Relaxed structures from a DFT study of interstitial O near the interface of amorphous Al2O3 on β-Ga2O3(-201)

They can include metastable forms and reference structures, such as a clean host or a free molecule. Learned potentials proposed many of the starting structures, and made any amorphous part.

A periodic cell (Al48Ga60O163), relaxed in r2SCAN:
271
Lattice="10.5862 0 0 0.3246 10.5813 0 0 0 25.3893" pbc="T T T"
Al 0.459 9.931 0.032
Ga 5.956 8.676 0.122
Ga 3.668 6.651 0.224
Ga 7.816 0.14 0.417
Ga 9.866 2.249 0.352
Ga 1.68 4.231 0.448
O 3.368 4.849 0.825
O 5.437 6.933 0.78
O 7.595 9.069 1.03
O 0.971 2.666 1.083
O 0.393 5.512 1.074
O 4.753 9.948 1.097
O 9.578 0.464 1.179
O 3.869 1.907 1.23
O 6.188 4.015 1.156
O 8.377 6.126 1.157
O 6.635 1.429 1.254
O 2.593 7.688 1.278
O 10.474 8.485 1.307
O 1.835 10.423 1.31
O 8.786 3.381 1.397
Ga 6.436 5.872 2.021
Ga 4.324 3.75 2.086
Ga 2.059 1.591 2.227
Ga 1.023 7.179 2.245
Ga 8.673 8.013 2.182
Ga 3.198 9.268 2.162
Ga 5.048 0.782 2.416
Ga 7.248 2.887 2.479
Ga 9.354 4.939 2.479
Ga 10.82 10.1 2.628
O 4.919 5.299 3.128
O 7.101 7.349 3.148
O 2.743 3.2 3.158
O 3.293 0.375 3.287
O 5.481 2.515 3.325
O 9.871 6.704 3.256
O 7.64 4.627 3.354
O 2.054 6.019 3.417
O 4.269 8.175 3.405
O 1.466 8.822 3.403
O 0.604 1.067 3.478
O 9.236 9.432 3.451
O 6.436 10.241 3.495
O 8.304 1.75 3.586
O 10.497 3.914 3.556
Ga 3.762 6.486 3.953
Ga 5.967 8.522 4.01
Ga 7.771 0.088 4.15
Ga 9.985 2.252 4.144
Ga 1.634 4.348 4.058
Ga 3.147 0.519 5.145
Ga 9.716 6.872 5.127
Ga 5.335 2.64 5.183
Ga 7.516 4.76 5.205
Ga 1.337 8.951 5.245
O 4.854 0.948 5.694
O 7.034 3.07 5.737
O 9.224 5.195 5.717
O 0.812 7.271 5.728
O 3.027 9.426 5.733
O 1.996 1.716 5.92
O 4.182 3.84 5.92
O 1.45 4.488 5.917
O 6.364 5.958 5.926
O 3.63 6.603 5.854
O 8.564 8.037 5.942
O 5.828 8.7 5.886
O 7.644 0.243 5.985
O 9.815 2.383 5.985
O 10.736 10.162 5.96
Ga 2.62 3.249 6.939
Ga 4.813 5.376 6.936
Ga 1.858 6.227 6.945
Ga 4.057 8.342 6.921
Ga 0.449 1.129 6.969
Ga 8.058 2.017 7.005
Ga 10.234 4.137 6.981
Ga 7.014 7.468 6.958
Ga 9.186 9.577 6.981
Ga 6.211 10.464 6.955
O 2.485 7.773 7.944
O 9.259 0.769 7.998
O 6.496 1.43 7.982
O 0.859 2.893 7.959
O 8.684 3.555 8.021
O 3.063 5.018 7.964
O 0.308 5.651 7.993
O 5.24 7.123 7.957
O 7.418 9.205 7.976
O 4.67 9.878 7.955
O 3.651 2.163 8.129
O 1.488 0.046 8.173
O 5.861 4.313 8.191
O 8.036 6.387 8.224
O 10.225 8.507 8.199
Ga 3.182 0.489 8.727
Ga 5.322 2.635 8.714
Ga 9.731 6.834 8.787
Ga 1.333 8.952 8.76
Ga 7.533 4.728 8.851
Ga 0.717 3.044 9.815
Ga 2.914 5.148 9.834
Ga 5.124 7.271 9.819
Ga 7.318 9.324 9.838
Ga 9.132 0.923 9.858
O 2.412 3.463 10.34
O 0.256 1.354 10.365
O 4.618 5.597 10.367
O 6.823 7.651 10.413
O 8.992 9.81 10.396
O 5.152 2.71 10.543
O 3.041 0.614 10.573
O 10.178 4.274 10.59
O 9.626 7.008 10.646
O 3.957 8.442 10.599
O 1.206 9.096 10.614
O 6.127 10.522 10.552
O 8.001 2.136 10.674
O 7.424 4.84 10.735
O 1.789 6.351 10.655
Ga 6.392 1.468 11.541
Ga 1.293 0.286 11.604
Ga 3.471 2.395 11.577
Ga 4.578 9.979 11.611
Ga 8.727 3.667 11.69
Ga 5.558 4.577 11.669
Ga 0.228 5.795 11.67
Ga 7.844 6.619 11.728
Ga 2.41 7.892 11.654
Ga 10.036 8.75 11.656
O 3.947 4.007 12.538
O 4.625 1.093 12.64
O 1.98 1.79 12.614
O 6.272 3.078 12.649
O 10.653 10.298 12.617
O 6.257 6.054 12.695
O 8.481 8.179 12.661
O 2.826 9.615 12.652
O 7.477 0.449 12.786
O 9.824 2.545 12.768
O 9.149 5.489 12.763
O 0.662 7.578 12.776
O 5.648 8.911 12.826
O 1.228 4.715 12.875
O 3.423 6.88 12.946
Ga 9.162 0.94 13.328
O 7.513 3.396 13.275
Ga 0.871 3.002 13.393
Ga 2.9 5.192 13.446
Ga 7.329 9.373 13.405
Ga 5.126 7.279 13.471
Al 4.675 1.23 14.429
Al 2.793 9.776 14.417
Al 9.218 5.577 14.577
Al 0.573 7.721 14.586
O 4.447 10.179 14.933
O 6.281 1.67 14.967
Al 7.137 3.265 15.087
O 0.252 6.063 15.13
O 1.311 0.296 15.152
O 9.078 1.018 15.168
O 0.849 2.953 15.231
O 8.825 3.994 15.187
O 2.167 8.291 15.158
O 3.584 2.339 15.336
O 5.768 4.482 15.319
O 2.941 5.09 15.257
O 8.032 6.7 15.315
O 5.336 7.373 15.32
O 7.269 9.475 15.264
O 9.979 8.805 15.416
Al 6.451 6.086 15.935
Al 1.957 1.742 15.977
Al 7.24 0.644 16.117
Al 4.122 3.923 16.1
Al 9.813 2.849 16.21
Al 5.55 9.063 16.167
Al 10.478 10.428 16.17
Al 8.457 8.258 16.386
Al 1.438 5.225 16.452
O 7.771 2.501 16.776
Al 2.329 8.373 16.959
O 5.637 0.115 17.08
O 0.054 1.438 17.153
O 10.616 4.223 17.229
O 6.763 8.09 17.34
O 3.942 9.076 17.265
O 8.695 10.338 17.273
O 2.724 4.227 17.418
O 6.934 5.303 17.44
O 1.541 6.834 17.368
O 1.03 9.525 17.447
O 2.605 1.081 17.551
O 5.122 3.502 17.725
O 9.332 7.213 17.704
Al 4.087 0.159 17.915
Al 6.967 3.451 18.107
Al 1.061 0.49 18.288
Al 8.256 5.951 18.374
Al 3.833 4.127 18.744
Al 0.349 7.436 18.707
Al 7.791 0.468 18.889
Al 10.273 4.12 18.934
O 8.515 4.236 18.941
O 6.7 1.905 19.138
Al 6.633 8.243 19.117
O 10.712 5.765 19.577
O 2.11 7.922 19.646
O 4.394 0.454 19.661
O 4.186 5.573 19.677
O 7.512 6.792 19.735
O 4.931 8.339 19.715
O 7.549 9.588 19.753
O 9.151 0.669 19.927
O 0.485 2.87 19.873
O 10.312 8.59 19.938
O 1.176 0.189 19.954
O 3.502 2.941 20.013
Al 3.612 7.184 20.129
Al 5.256 2.068 20.253
Al 1.96 3.059 20.839
Al 4.432 9.721 20.795
Al 10.54 1.272 20.923
O 5.843 3.722 20.947
Al 1.249 9.12 20.854
Al 9.078 9.581 20.908
Al 5.043 5.299 21.339
Al 0.339 5.82 21.326
Al 8 6.489 21.412
O 1.676 4.654 21.681
O 9.251 5.227 21.843
O 4.095 6.861 21.814
O 2.931 9.438 21.769
O 10.624 10.233 21.941
O 5.435 1.473 21.954
O 1.58 1.817 21.971
O 0.916 7.319 22.018
O 8.664 8.018 21.95
O 6.416 6.237 22.081
O 5.558 9.316 22.084
O 9.504 2.203 22.246
O 8.159 10.538 22.33
Al 6.173 0.065 22.75
Al 5.624 3.126 22.753
O 4.3 4.392 22.75
Al 5.488 7.642 22.832
Al 8.9 3.728 22.904
Al 9.269 0.641 23.229
Al 2.664 4.753 23.179
O 7.2 3.701 23.491
Al 3.106 9.411 23.562
Al 1.74 1.716 23.695
Al 0.986 7.366 23.748
Al 8.629 8.277 23.7
O 6.918 7.953 24
O 3.059 0.53 24.106
O 2.068 3.404 24.16
O 2.208 6.129 24.22
O 4.274 8.165 24.191
O 9.872 7.029 24.252
O 1.53 8.95 24.267
O 0.237 1.022 24.368
O 5.277 2.41 24.397
O 9.76 4.135 24.415
O 9.416 9.718 24.411
O 6.204 10.493 24.503
O 8.256 1.662 24.675
Al 4.494 0.969 25.147
Al 6.82 2.879 25.15
Al 9.58 5.645 25.304

A periodic cell (Al48Ga60O163), relaxed in r2SCAN:
271
Lattice="10.5862 0 0 0.3246 10.5813 0 0 0 25.3893" pbc="T T T"
Al 0.469 9.935 0.032
Ga 5.976 8.692 0.129
Ga 3.687 6.672 0.217
Ga 9.886 2.271 0.344
Ga 7.842 0.156 0.43
Ga 1.701 4.25 0.432
O 3.391 4.868 0.81
O 5.456 6.957 0.791
O 7.613 9.087 1.035
O 0.996 2.685 1.075
O 6.214 4.029 1.143
O 0.405 5.524 1.067
O 4.768 9.967 1.1
O 9.601 0.486 1.18
O 3.89 1.925 1.228
O 8.394 6.147 1.159
O 6.659 1.449 1.255
O 2.618 7.71 1.278
O 10.5 8.509 1.306
O 1.859 10.445 1.307
O 8.829 3.406 1.407
Ga 6.475 5.902 2.018
Ga 4.355 3.782 2.079
Ga 2.092 1.623 2.223
Ga 1.052 7.206 2.243
Ga 8.707 8.044 2.185
Ga 3.221 9.293 2.165
Ga 5.078 0.816 2.415
Ga 7.284 2.921 2.471
Ga 9.399 4.968 2.478
Ga 10.859 10.138 2.628
O 4.954 5.329 3.12
O 2.779 3.232 3.151
O 9.91 6.743 3.249
O 7.137 7.382 3.154
O 3.332 0.41 3.292
O 5.519 2.552 3.324
O 7.676 4.665 3.344
O 2.091 6.052 3.415
O 4.304 8.21 3.404
O 1.507 8.86 3.401
O 9.273 9.475 3.445
O 0.647 1.103 3.481
O 6.473 10.281 3.495
O 8.344 1.791 3.586
O 10.543 3.952 3.558
Ga 3.801 6.519 3.949
Ga 6.002 8.562 4.003
Ga 7.81 0.129 4.149
Ga 10.026 2.29 4.141
Ga 1.68 4.381 4.064
Ga 3.216 0.568 5.149
Ga 9.768 6.937 5.122
Ga 5.398 2.698 5.185
Ga 7.576 4.819 5.193
Ga 1.398 9.007 5.243
O 4.918 1.008 5.706
O 7.096 3.131 5.736
O 9.285 5.255 5.701
O 0.867 7.328 5.721
O 3.087 9.478 5.737
O 4.24 3.895 5.918
O 1.514 4.532 5.921
O 6.422 6.013 5.924
O 3.681 6.65 5.851
O 8.622 8.131 5.904
O 5.874 8.761 5.879
O 7.705 0.324 5.984
O 2.093 1.769 5.954
O 9.898 2.441 5.984
O 10.811 10.232 5.958
Ga 4.87 5.431 6.933
Ga 1.921 6.285 6.934
Ga 7.07 7.559 6.922
Ga 4.119 8.403 6.929
Ga 0.529 1.191 6.976
Ga 8.129 2.085 7.002
Ga 2.714 3.3 6.97
Ga 10.32 4.197 6.965
Ga 9.252 9.653 6.969
Ga 6.275 10.548 6.968
O 2.548 7.832 7.944
O 9.339 0.845 7.996
O 6.577 1.501 8.012
O 0.956 2.953 7.975
O 8.758 3.633 7.989
O 3.122 5.072 7.965
O 0.373 5.718 7.978
O 5.298 7.179 7.953
O 7.481 9.3 7.957
O 4.739 9.942 7.968
O 8.126 6.508 8.134
O 1.574 0.12 8.194
O 3.773 2.247 8.213
O 5.911 4.363 8.19
O 10.303 8.589 8.177
Ga 7.6 4.856 8.723
Ga 3.268 0.562 8.756
Ga 5.45 2.698 8.833
Ga 9.808 6.918 8.759
Ga 1.407 9.021 8.759
Ga 0.849 3.087 9.831
Ga 2.982 5.217 9.829
Ga 5.194 7.336 9.82
Ga 7.364 9.45 9.817
Ga 9.205 0.987 9.856
O 0.326 1.419 10.383
O 2.543 3.523 10.389
O 4.68 5.657 10.366
O 6.886 7.777 10.364
O 9.057 9.874 10.375
O 5.847 0.046 10.576
O 3.122 0.691 10.609
O 10.291 4.319 10.564
O 7.554 5.048 10.555
O 1.847 6.408 10.639
O 9.707 7.085 10.611
O 4.018 8.494 10.618
O 1.27 9.157 10.613
O 8.037 2.164 10.671
O 5.363 2.829 10.712
Ga 8.758 3.758 11.537
Ga 1.358 0.342 11.618
Ga 7.92 6.706 11.632
Ga 10.09 8.813 11.643
Ga 4.634 10.034 11.622
Ga 6.492 1.482 11.683
Ga 3.563 2.469 11.669
Ga 5.676 4.679 11.66
Ga 0.29 5.851 11.666
Ga 2.456 7.936 11.653
O 2.002 1.868 12.627
O 7.174 3.948 12.641
O 6.29 6.258 12.579
O 10.707 10.361 12.609
O 4.673 1.15 12.703
O 4.162 4.033 12.651
O 9.21 5.534 12.699
O 8.559 8.194 12.655
O 2.858 9.652 12.665
O 7.561 0.348 12.789
O 9.735 2.64 12.773
O 1.322 4.731 12.832
O 0.698 7.607 12.765
O 5.674 8.999 12.868
O 3.443 6.903 12.954
Ga 9.193 0.979 13.328
O 6.867 2.705 13.261
Ga 0.827 3.055 13.368
Ga 7.385 9.321 13.45
Ga 2.98 5.196 13.46
Ga 5.136 7.354 13.455
Al 2.73 9.725 14.435
Al 4.574 1.15 14.498
Al 9.142 5.498 14.503
Al 0.519 7.663 14.575
O 8.658 3.898 15.032
O 4.378 10.1 14.982
O 1.247 0.25 15.15
O 6.148 1.516 15.126
Al 6.997 3.119 15.068
O 10.76 5.995 15.091
O 9.071 1.018 15.171
O 0.758 2.938 15.204
O 2.107 8.237 15.163
O 5.695 4.399 15.3
O 2.892 5.052 15.269
O 7.979 6.623 15.283
O 5.307 7.313 15.314
O 7.253 9.394 15.307
O 3.482 2.287 15.354
O 9.926 8.754 15.413
Al 6.402 5.988 15.896
Al 1.834 1.71 16.006
Al 9.68 2.786 16.145
Al 4.04 3.862 16.106
Al 7.156 0.529 16.196
Al 5.497 8.966 16.211
Al 10.433 10.385 16.168
Al 1.345 5.162 16.427
Al 8.412 8.146 16.359
O 7.736 2.475 16.772
Al 2.266 8.308 16.964
O 0.058 1.413 17.13
O 10.484 4.183 17.183
O 5.919 10.562 17.161
O 3.883 8.983 17.288
O 8.683 10.345 17.308
O 2.627 4.161 17.425
O 6.886 5.25 17.422
O 1.463 6.773 17.351
O 6.738 8.017 17.355
O 0.972 9.471 17.448
O 2.562 1.006 17.55
O 5.056 3.475 17.714
O 9.281 7.155 17.694
Al 4.023 0.074 17.945
Al 6.917 3.422 18.098
Al 1.018 0.435 18.288
Al 8.192 5.909 18.374
Al 3.769 4.103 18.735
Al 0.293 7.391 18.696
Al 7.763 0.452 18.917
Al 10.212 4.077 18.91
O 8.453 4.203 18.958
O 6.65 1.875 19.127
Al 6.612 8.223 19.123
O 10.673 5.722 19.562
O 2.079 7.886 19.628
O 4.343 0.429 19.678
O 4.151 5.551 19.66
O 7.477 6.764 19.743
O 4.91 8.323 19.72
O 7.525 9.565 19.77
O 9.125 0.65 19.944
O 0.45 2.846 19.86
O 10.277 8.552 19.934
O 1.143 0.148 19.954
O 3.467 2.922 20.012
Al 3.587 7.164 20.117
Al 5.209 2.047 20.249
Al 1.922 3.045 20.828
Al 4.407 9.695 20.809
Al 10.524 1.244 20.925
O 5.815 3.704 20.933
Al 1.22 9.077 20.852
Al 9.058 9.556 20.916
Al 5.023 5.283 21.326
Al 0.315 5.801 21.309
Al 7.98 6.469 21.419
O 1.654 4.64 21.669
O 9.234 5.212 21.844
O 4.079 6.843 21.802
O 2.905 9.407 21.77
O 10.603 10.204 21.944
O 5.419 1.458 21.95
O 1.561 1.798 21.961
O 0.898 7.303 22.004
O 8.644 8 21.954
O 6.395 6.217 22.089
O 5.534 9.3 22.097
O 9.493 2.186 22.246
O 8.145 10.517 22.343
Al 5.611 3.115 22.743
O 4.287 4.38 22.741
Al 6.157 0.053 22.75
Al 5.474 7.623 22.836
Al 8.892 3.713 22.902
Al 9.261 0.63 23.233
Al 2.652 4.75 23.162
O 7.19 3.688 23.478
Al 3.096 9.397 23.56
Al 1.739 1.709 23.686
Al 0.974 7.357 23.738
Al 8.621 8.279 23.701
O 6.91 7.951 24.002
O 3.055 0.518 24.099
O 2.07 3.397 24.147
O 2.187 6.116 24.213
O 9.864 7.029 24.248
O 4.256 8.14 24.191
O 1.522 8.94 24.265
O 0.239 1.019 24.363
O 5.269 2.403 24.391
O 9.758 4.132 24.41
O 9.415 9.719 24.42
O 6.195 10.49 24.503
O 8.263 1.67 24.677
Al 4.487 0.963 25.145
Al 6.811 2.873 25.14
Al 9.584 5.644 25.301

A periodic cell (Al48Ga60O163, charge -1, net moment 1 μB), relaxed in r2SCAN:
271
Lattice="10.5862 0 0 0.3246 10.5813 0 0 0 25.3893" pbc="T T T"
Al 0.468 9.932 0.017
Ga 5.974 8.667 0.132
Ga 3.695 6.639 0.22
Ga 9.876 2.253 0.347
Ga 7.833 0.142 0.416
Ga 1.695 4.224 0.441
O 3.388 4.838 0.81
O 5.461 6.924 0.79
O 0.427 5.519 1.048
O 7.618 9.067 1.023
O 0.992 2.651 1.062
O 4.775 9.932 1.098
O 9.6 0.462 1.168
O 3.876 1.89 1.22
O 6.199 4.017 1.175
O 8.394 6.121 1.167
O 6.655 1.429 1.255
O 2.623 7.682 1.267
O 10.506 8.496 1.28
O 1.866 10.413 1.286
O 8.783 3.391 1.376
Ga 4.348 3.745 2.081
Ga 6.454 5.866 2.059
Ga 2.094 1.575 2.202
Ga 1.052 7.166 2.214
Ga 8.7 8.008 2.163
Ga 3.221 9.256 2.167
Ga 5.076 0.768 2.411
Ga 7.267 2.897 2.511
Ga 9.347 4.943 2.519
Ga 10.857 10.082 2.61
O 2.774 3.188 3.146
O 4.93 5.293 3.135
O 9.919 6.735 3.203
O 7.133 7.352 3.151
O 3.325 0.36 3.284
O 5.48 2.5 3.303
O 7.666 4.61 3.404
O 2.086 6.017 3.409
O 4.303 8.164 3.412
O 1.513 8.814 3.385
O 9.276 9.415 3.447
O 0.666 1.037 3.46
O 8.365 1.712 3.524
O 10.561 3.877 3.472
O 6.47 10.228 3.491
Ga 1.667 4.343 4.038
Ga 3.788 6.481 3.976
Ga 5.998 8.515 4.029
Ga 7.809 0.078 4.142
Ga 10.038 2.226 4.093
Ga 3.187 0.507 5.145
Ga 9.774 6.955 5.074
Ga 5.336 2.624 5.165
Ga 1.408 8.95 5.232
Ga 7.657 4.679 5.347
O 9.404 5.234 5.494
O 7.061 2.954 5.601
O 4.888 0.924 5.686
O 0.882 7.276 5.709
O 3.092 9.411 5.736
O 9.932 2.349 5.918
O 1.533 4.48 5.903
O 3.691 6.589 5.878
O 5.873 8.672 5.907
O 7.684 0.219 5.97
O 2.083 1.709 5.974
O 4.231 3.829 5.956
O 6.465 5.906 5.988
O 8.614 8.039 5.97
O 10.807 10.14 5.954
Ga 10.359 4.181 6.836
Ga 6.251 10.447 6.949
Ga 0.496 1.128 6.959
Ga 8.091 2.018 6.972
Ga 2.691 3.245 6.996
Ga 4.892 5.351 6.978
Ga 1.917 6.246 6.958
Ga 7.079 7.44 7.011
Ga 4.112 8.335 6.95
Ga 9.239 9.585 6.99
O 8.57 3.874 7.361
O 9.318 0.757 7.933
O 6.518 1.403 7.956
O 0.876 2.93 7.973
O 3.108 5.023 7.992
O 0.352 5.665 7.967
O 5.28 7.109 7.991
O 2.528 7.789 7.959
O 7.451 9.207 7.995
O 4.71 9.881 7.981
O 1.54 0.07 8.205
O 3.731 2.189 8.23
O 10.273 8.507 8.212
O 5.908 4.293 8.251
O 8.077 6.377 8.298
Ga 3.236 0.503 8.763
Ga 5.434 2.614 8.814
Ga 9.777 6.832 8.799
Ga 1.371 8.972 8.77
Ga 7.647 4.623 8.852
O 8.403 2.857 9.255
Ga 9.124 1.065 9.805
Ga 0.738 3.097 9.841
Ga 2.974 5.168 9.867
Ga 5.173 7.256 9.86
Ga 7.339 9.398 9.859
O 0.275 1.404 10.384
O 2.462 3.487 10.394
O 6.845 7.724 10.448
O 9.027 9.891 10.366
O 4.663 5.596 10.457
O 5.839 0.004 10.647
O 3.104 0.654 10.628
O 3.988 8.447 10.617
O 1.238 9.125 10.63
O 5.311 2.764 10.684
O 10.218 4.297 10.692
O 7.46 4.92 10.748
O 1.818 6.367 10.661
O 9.665 7.03 10.668
O 8.128 1.921 11.16
Ga 1.303 0.328 11.608
Ga 10.045 8.801 11.625
Ga 4.608 9.983 11.627
Ga 3.504 2.437 11.651
Ga 8.662 3.702 11.746
Ga 5.699 4.55 11.744
Ga 0.252 5.816 11.714
Ga 7.87 6.649 11.714
Ga 2.429 7.902 11.662
Ga 6.401 1.509 11.779
O 1.964 1.837 12.638
O 10.652 10.346 12.615
O 4.099 3.978 12.668
O 6.298 6.11 12.738
O 8.512 8.203 12.654
O 2.844 9.641 12.667
O 4.684 1.198 12.753
O 6.866 3.361 12.831
O 9.102 5.461 12.816
O 0.666 7.576 12.782
O 1.292 4.724 12.884
O 5.636 8.932 12.869
O 7.404 0.438 13.021
O 9.714 2.684 12.977
O 3.428 6.879 12.966
Ga 9.136 0.976 13.291
Ga 0.844 3.041 13.434
Ga 2.96 5.179 13.473
Ga 5.122 7.29 13.492
Ga 7.334 9.31 13.463
Al 2.771 9.762 14.434
Al 4.644 1.236 14.555
Al 6.845 3.428 14.603
Al 9.11 5.52 14.63
Al 0.541 7.664 14.591
O 4.421 10.179 14.972
O 6.254 1.805 15.073
O 8.506 3.913 15.146
O 10.752 6.001 15.134
O 1.279 0.278 15.153
O 9.067 1.016 15.182
O 2.142 8.263 15.158
O 0.757 2.97 15.269
O 5.625 4.581 15.262
O 2.863 5.076 15.285
O 7.986 6.708 15.344
O 5.293 7.399 15.342
O 7.236 9.476 15.303
O 3.504 2.337 15.384
O 9.967 8.774 15.396
Al 1.843 1.738 16.037
Al 6.406 6.12 15.976
Al 7.305 0.685 16.112
Al 4.042 3.927 16.122
Al 10.488 10.382 16.147
Al 9.623 2.744 16.221
Al 5.538 9.068 16.191
Al 1.336 5.163 16.448
Al 8.445 8.314 16.44
Al 2.321 8.323 16.959
O 5.628 0.127 17.095
O 0.094 1.389 17.133
O 7.969 2.248 17.113
O 10.455 4.196 17.207
O 8.711 10.205 17.237
O 3.925 9.058 17.282
O 6.918 5.253 17.424
O 1.494 6.794 17.353
O 6.721 8.059 17.359
O 2.635 4.191 17.453
O 1.019 9.466 17.451
O 2.587 1.046 17.569
O 5.081 3.516 17.691
O 9.299 7.202 17.717
Al 4.073 0.149 17.938
Al 6.961 3.409 18.117
Al 1.052 0.427 18.291
Al 8.205 5.948 18.38
Al 3.8 4.119 18.742
Al 0.319 7.426 18.693
Al 7.787 0.556 18.808
Al 10.204 4.108 18.934
O 8.452 4.26 19.015
Al 6.619 8.275 19.127
O 6.612 1.918 19.194
O 10.695 5.75 19.567
O 2.093 7.903 19.642
O 4.351 0.449 19.688
O 4.172 5.565 19.675
O 7.478 6.813 19.738
O 4.915 8.343 19.725
O 7.539 9.642 19.705
O 9.142 0.693 19.882
O 0.458 2.875 19.868
O 10.291 8.586 19.929
O 1.162 0.168 19.96
O 3.482 2.944 20.022
Al 3.601 7.178 20.125
Al 5.204 2.068 20.297
Al 1.931 3.066 20.831
Al 4.405 9.713 20.809
Al 10.522 1.273 20.904
Al 1.222 9.102 20.859
Al 9.047 9.611 20.865
O 5.814 3.721 20.986
Al 0.325 5.821 21.313
Al 5.03 5.299 21.351
Al 7.987 6.496 21.406
O 1.664 4.659 21.677
O 9.24 5.238 21.847
O 4.088 6.862 21.81
O 2.909 9.422 21.778
O 8.64 8.035 21.935
O 10.594 10.24 21.919
O 5.389 1.478 21.993
O 1.569 1.816 21.96
O 0.896 7.323 22.012
O 6.408 6.237 22.086
O 5.544 9.315 22.091
O 9.494 2.209 22.235
O 8.14 10.562 22.307
Al 6.161 0.069 22.749
Al 5.617 3.139 22.782
O 4.297 4.412 22.782
Al 5.485 7.641 22.834
Al 8.896 3.733 22.904
Al 9.258 0.644 23.215
Al 2.652 4.753 23.176
O 7.203 3.708 23.509
Al 3.107 9.399 23.567
Al 1.742 1.708 23.683
Al 0.978 7.358 23.745
Al 8.629 8.274 23.688
O 6.918 7.952 23.999
O 3.065 0.522 24.098
O 2.07 3.396 24.148
O 2.203 6.128 24.211
O 9.863 7.021 24.248
O 4.274 8.15 24.194
O 0.24 1.014 24.35
O 1.526 8.943 24.255
O 5.289 2.418 24.422
O 9.774 4.132 24.406
O 9.412 9.719 24.393
O 6.208 10.491 24.502
O 8.267 1.66 24.669
Al 4.502 0.965 25.141
Al 6.839 2.879 25.176
Al 9.592 5.633 25.312
